Computed values

compound	symmetry	case	method	density of states within about 0.4 eV of the Fermi level [states/eV per atom]
Sc₅Sn₃	#193	V_Sc⁰ (15-fold site), supercell size: 32 atoms	DFT-PBEsol	0.859
HfZrBi	#62	Mg_Bi, 1/8 substitution	optB88-vdW	0.905